Crystal	Symmetry	System	Functional	Remark	Result
Si3N4	P63/m	β-Si3N4-type structure, in hydrostatic tension	DFT-r2SCAN	-	stress under hydrostatic tension at 0.8% mean linear strain 5.82 GPa; stress under hydrostatic tension at 2% mean linear strain 13.5 GPa; stress under hydrostatic tension at 4% mean linear strain 23.9 GPa; stress under hydrostatic tension at 6% mean linear strain 31.6 GPa; stress under hydrostatic tension at 8% mean linear strain 37.2 GPa; stress under hydrostatic tension at 10% mean linear strain 41.1 GPa
a shorted capacitor of wurtzite Al0.67Sc0.33N (0001) between Ru(0001) electrodes	-	6 cation planes thick, ordered alloy with zigzag chains of the rarer cation, hcp Ru strained to fit the film, abrupt single-domain model	TASK on r2SCAN+rVV10 geometries	the same calculation in HSE06 missed its lab check; the film is so thin that its interfaces distort its middle	Schottky barrier for electrons ΦBn (P away from the contact) 1.67 eV; electron barrier height for polarization directed toward the interface 2.18 eV; Φp (P pointing away from the interface) 2.21 eV; hole SBH at the interface on the head side of the polarization vector 1.70 eV
gaseous MoO2Cl2(thf)	-	thf: tetrahydrofuran	PBE0-D3(BJ)	-	shortest Mo-O distance, centre to ligand 1.664 angstrom; maximum Mo-O distance between the central atom and its ligands 2.408 angstrom; Mo-Cl internuclear separation (center-ligand) 2.284 angstrom; intrinsic atomic orbital (IAO) charge of the central Mo atom 1.58 e; net atomic charge of the central molybdenum atom by Bader partitioning 2.53 e
tetragonal (P42/nmc) ZrO2 with N on 3.12% of the anion sites and compensating vacancies on 1.56% of the O sites	-	clamped to the polar phase's (111) plane at 0% biaxial strain, in its own lowest orientation, Zr32O61N2 cell	DFT (LDA)	the same calculation in r2SCAN+rVV10 missed its lab check	mean static dielectric constant at fixed strain 38.3; static κ normal to the film at fixed strain, fourfold axis about 55° off the film normal 37.4; minimum principal value of the static relative permittivity tensor at fixed strain 21.6; second-largest principal static permittivity at constant strain 46.0; highest principal static relative permittivity at constant strain 47.3